crystal, space group, theory, formation energy [eV/atom], experiment
Ge1 In2 N4 Zn1, "I-42m, tetragonal", HSE06+D3, -0.13, -
LiTa3B8, P6/mmm, r2SCAN, -0.61, -
Ni7 W6, "R-3m, rhombohedral", r2SCAN, 0.01, -
Ba2 S3, "I4₁md, tetragonal", r2SCAN+U+rVV10, -1.96, -
Ca1 Ge2, "P6₃mc, hexagonal", r2SCAN, -0.56, -
ZrO2, C2/m, HSE06, -3.54, ZrO2 (phase not stated): formation enthalpy -1090 kJ/mol (298 K)
A15 Ti3Hg, Pm-3n, r2SCAN, -0.14, -
Ca4 In1 Rh1, "C2/c, monoclinic", r2SCAN, -0.42, -
Al6 C3 N2, "R-3m, rhombohedral", HSE06, -0.56, -
CaCd4O5, P-6m2, r2SCAN, -1.60, -
Mn3 Nd2 S12 Sb4, "P-1, triclinic", r2SCAN, -1.03, -
Ag2 O3 Si1, "P2₁2₁2₁, orthorhombic", r2SCAN, -1.58, -
Mn3 O10 Sr4, "Cmce, orthorhombic", r2SCAN+U, -2.63, -
Dy1 O4 Pa1, "P4/mmm, tetragonal", r2SCAN, -4.04, -
Sn1 Te4 Zr1, "Cmc2₁, orthorhombic", r2SCAN+rVV10, -0.64, -
In1 Mg1 Sc1, "P-62m, hexagonal", r2SCAN+rVV10, -0.37, -